First-principles data

formula & space group & case & method & remark & result \\
\hline
alpha-Al$_2$O$_3$ & - & Ir-for-Al substitution, charge +3, spin 3/2, about C3 symmetry, nucleus: O with 3 Al at 1.92 to 2.15 Å and 1 Ir at 1.94 Å, 1.94 Å from the atom with the most spin, mean of 3 alike & r2SCAN on HSE06 geometries & - & oxygen-17 quadrupole coupling constant (QCC) -4.32 MHz; spin density integrated over the atom's Voronoi cell 0.108 electrons \\
monoclinic HfO$_2$ & - & Sn-In pair (Sn$_{Hf}$–In$_{Hf}$), charge 0, spin 1/2, about C1 symmetry, nucleus: O with 2 Hf at 2.01 to 2.04 Å and 1 In at 2.20 Å, 2.8 Å from the atom with the most spin & r2SCAN on HSE06 geometries & a lower, rearranged state exists & oxygen-17 quadrupole coupling constant (QCC) 0.54 MHz; spin density integrated over the atom's Voronoi cell 0.045 electrons \\
α-quartz SiO$_2$ & P3$_2$21 & Cu-Hf pair (Cu$_{i}$–Hf$_{Si}$), charge +2, spin 1/2, about C1 symmetry, nucleus: O with 2 Si at 1.65 to 1.66 Å and 1 Cu at 2.24 Å, 2.24 Å from the atom with the most spin & DD-PBE0 on HSE06 geometries & the sign means little, as η is near 1 & oxygen-17 quadrupole coupling constant (QCC) -4.74 MHz \\
HfZrO$_4$ & Pc & H-Y pair (H$_{i}$–Y$_{Zr}$), polar orthorhombic phase, Hf and Zr in alternate (001) planes, charge -1, spin 1/2, about C1 symmetry, nucleus: O with 1 H at 1.01 Å, 2 Hf at 2.11 to 2.25 Å and 1 Y at 2.36 Å, 3.32 Å from the atom with the most spin & r2SCAN on HSE06 geometries & this charge is never the stable one & oxygen-17 quadrupole coupling constant (QCC) -6.24 MHz; spin density integrated over the atom's Voronoi cell 0.073 electrons \\
zircon-type HfSiO$_4$ & - & N-Al pair (N$_{O}$–Al$_{Si}$), charge +1, spin 1/2, about C1 symmetry, nucleus: O with 1 N at 1.43 Å, 1 Si at 1.75 Å and 2 Hf at 2.42 to 2.43 Å, 1.43 Å from the atom with the most spin & r2SCAN on HSE06 geometries & this charge is never the stable one & oxygen-17 quadrupole coupling constant (QCC) -12.2 MHz; spin density integrated over the atom's Voronoi cell 0.053 electrons \\
monoclinic ZrO$_2$ & P2$_1$/c & Ir-for-Zr substitution, charge +2, spin 3/2, about C1 symmetry, nucleus: O with 1 Ir at 1.98 Å and 3 Zr at 2.23 to 2.42 Å, 1.98 Å from the atom with the most spin & r2SCAN on HSE06 geometries & - & oxygen-17 quadrupole coupling constant (QCC) -4.63 MHz; spin density integrated over the atom's Voronoi cell 0.146 electrons \\